First-principles data

Task: estimate the PBE result for Fe9Co7 (Pm-3m) (-1.6% uniaxial strain along [110]).
Answer: volume 11.4 Å³/atom

Task: estimate the PBE0@PBE result for Rb3Cl2Br (P-3m1).
Answer: theoretical bandgap 6.44 eV

Task: estimate the MACE-MPA-0 (machine-learned potential) result for Ga4Al2P5Sb (Cm) (-1.6% biaxial strain in the (010) plane).
Answer: volume 21.7 Å³/atom

Q: What does r2SCAN give for cubic perovskite strontium zirconate?
A: The length of lattice vector a is 4.150 angstrom, the density is 5.268 g/cc and the average nearest-neighbor distance is 2.247 angstrom.
Measurements on SrZrO3 (Pm-3m) find a = 4.154 Å (cubic perovskite, high-temperature phase, stable above 1360 K) and a density of 5.48 g/cm³ (cubic, theoretical density).

Task: estimate the PBEsol result for O6Pb2RuTi (P4/mmm).
Answer: theoretical bandgap 0.00 eV

Task: estimate the PBE+D3(BJ) result for BaFLiTe (P4/nmm).
Answer: reciprocal of the direction-averaged inverse hole effective mass 0.658 m0, G_VRH 25.17 GPa, VRH Young's modulus 63.02 GPa, elastic stiffness coefficient c11 83.72 GPa and elastic stiffness coefficient c12 22.23 GPa

Q: What does GFN1-xTB (tight binding) give for HfO5Ti2 (Cm) ((001) in-plane biaxial strain of +2.4%)?
A: The volume is 11.0 Å³/atom.

Task: estimate the PBE result for Ni2In-type Rb2S (P63/mmc).
Answer: theoretical E_g (direct) 2.182 eV

Task: estimate the r2SCAN result for In3GaS4 (I-42m) (remark: without LO-TO splitting).
Answer: maximum zone-center phonon frequency (no LO-TO splitting) 359 cm-1

Q: What does PBE give for Al2Ru2TiW (Imm2)?
A: The theoretical bandgap is 0.00 eV.

Task: estimate the PET-OMat-S+D3(BJ) (machine-learned potential) result for a freestanding sheet of ordered Hf0.5Zr0.5SSe (ε_biax = +1% in plane).
Answer: energy difference ΔE with respect to the unstrained lattice 2.053 meV/atom and average in-plane stress (tensile positive) 0.826 N/m

Q: What does PBE give for Ga3Zr (I4/mmm)?
A: The density of states within about 0.2 eV of the Fermi energy is 0.288 states/eV per atom and the Fermi velocity averaged over the Fermi surface is 7.199 10⁵ m/s.

Task: estimate the MACE-MPA-0 (machine-learned potential) result for Si11Sn (Cm).
Answer: elastic-constant Debye temperature T_D 419.5 K

Q: What does PET-MAD-S 1.6 (machine-learned potential) give for AgRb5Se3 (P-62m)?
A: The formation energy per atom is -1.00 eV atom⁻¹.

Task: estimate the r2SCAN+rVV10 result for CsCl-type InLa (Pm-3m).
Answer: bulk elastic modulus 54 GPa

Task: estimate the revPBE result for Mg2PdZn (P4/mmm) (remark: doubtful).
Answer: Fermi velocity averaged over the Fermi surface 9.790 10⁵ m/s